Computed values

r²SCAN+U run on CoZnNa2F7 (Imma) finished: energy above hull = 11 meV/atom, density = 3.68 g/cm³
DFT-r2SCAN run on NiErSi3 (Cmmm) finished: plasma frequency = 4.30 eV, rms Fermi velocity = 7.08 ×10⁵ m/s, resistivity times mean free path = 19.9 ×10⁻¹⁶ Ω m², lowest plasma frequency = 2.69 eV, highest plasma frequency = 5.05 eV, resistivity times mean free path along best axis = 15.0 ×10⁻¹⁶ Ω m²
r²SCAN+rVV10 run on C9H6O (P212121) finished: elastic constant (C11) = 14.7 GPa, elastic constant (C12) = 6.9 GPa, elastic constant (C13) = 4.6 GPa, elastic constant (C22) = 18.1 GPa, elastic constant (C23) = 6.7 GPa, elastic constant (C33) = 67.5 GPa
DFT-r2SCAN run on Al2Cr (Pnma) finished: elastic constant (C11) = 210 GPa, elastic constant (C12) = 81.2 GPa, elastic constant (C13) = 17.8 GPa, elastic constant (C22) = 159 GPa, elastic constant (C23) = 64.4 GPa, elastic constant (C33) = 208 GPa
r²SCAN+rVV10 run on C12H18AgN5O3S (Pmn21) finished: field gradient Vzz (Ag) = 10.0 ×10²¹ V/m², field gradient's asymmetry (Ag) = 0.80, field gradient Vzz (S) = -1.79 ×10²¹ V/m², field gradient's asymmetry (S) = 0.10, quadrupole coupling size (S) = 3.00 MHz, highest NQR line (S) = 1.50 MHz
r²SCAN+U run on CuCaGe2O6 (P21/c) finished: electrons per atom (filled shells, O 2p) = 5.1, band centre from the valence band top (filled shells, O 2p) = -2.80 eV
r²SCAN+rVV10 shifted to the HSE06 gap run on C6H14ClEuN10O7 (P-1) finished: refractive index at 589 nm (at 40° from c) = 1.75, refractive index at 589 nm (at 50° from c) = 2.01, refractive index at 589 nm (at 37° from b) = 2.19
DFT-r2SCAN run on Au4Pd3Mg2 (C2/m) finished: permittivity at 633 nm (ε1) = -7.3, permittivity at 633 nm (ε2) = 12